Calculated properties

PBEsol gives Ir2Cu2Ni in R-3m (remark: without LO-TO splitting) a maximum zone-center phonon frequency (no LO-TO splitting) of 281 cm-1. r2SCAN gives Nb2Pd in P4/nmm, No. 129 (remark: without LO-TO splitting) a maximum zone-center phonon frequency (no LO-TO splitting) of 241 cm-1. r2SCAN predicts that Cu6Ga2N in Fm-3m (remark: doubtful: two programs disagree under PBEsol; without LO-TO splitting) has a maximum zone-center phonon frequency (no LO-TO splitting) of 464 cm-1. SOGGA gives AsBSi2 in I-42d, No. 122 (under biaxial strain of +1% in the (100) plane, other dimensions fixed) (remark: without LO-TO splitting) a maximum zone-center phonon frequency (no LO-TO splitting) of 734 cm-1.